| Compound | Symmetry | Case | Functional | Remark | Result |
|---|---|---|---|---|---|
| LiNaCsF₃ | No. 107 | - | r2SCAN+D3(BJ)-ATM | - | cell volume per atom 15.1 Å3/atom |
| SnZrSe₄ | No. 2 | - | DFT (LDA) | - | density of electronic states g(E) within roughly 0.4 eV on either side of the Fermi level 0.327 states/eV per atom |
| InAgZr₂ | No. 47 | - | DFT-PBEsol | - | Poisson's ratio (Hill) 0.320; polycrystalline longitudinal sound velocity 4.528 km/s; transverse acoustic velocity vT in polycrystalline form 2.329 km/s; elastic Debye temperature θD 285.4 K |
| Ga₂B₄As₃Sb₃ | No. 156 | - | ωB97X | - | calculated band-gap energy 5.43 eV |
| Bi5SbWO12 | P1 | +4.5% biaxial strain in the (010) plane, other dimensions held | CHGNet 0.3.0 (machine-learned potential) | - | strain-induced change in total energy 21.51 meV per atom; half-trace of the in-plane stress tensor (compression negative) 3.379 GPa |
| PtCoB₂ | No. 38 | on the lattice of CoNiB2 | PBEsol+SOC | - | density of electronic states g(E) within roughly 0.2 eV on either side of the Fermi level 0.345 states/eV per atom |
| CrMgO₂ | No. 123 | - | BLYP | not the ground state | magnetic moment per atom 0.95 Bohr magnetons per atom |
| NiYSi | No. 129 | - | BEEF-vdW | - | enthalpy of formation -0.77 eV/atom |
| NiRhV₆ | No. 200 | - | HSE12 | - | density of electronic states g(E) within roughly 0.2 eV on either side of the Fermi level 0.628 states/eV per atom |
| Al₄CuIr | No. 124 | - | DFT-HSE06 | - | cell volume per atom 15.7 Å3/atom |
| Si2CSn | Fmm2 | +3% biaxial strain in the (010) plane, other dimensions held | PET-OMAD-S (machine-learned potential) | - | strain-induced change in total energy 24.13 meV per atom; half-trace of the in-plane stress tensor (compression negative) 6.433 GPa |
| SnAlCuTe₄ | No. 82 | - | MACE-MPA-0 (machine-learned potential) | without LO-TO splitting | highest Γ-point phonon frequency 277 cm⁻¹ |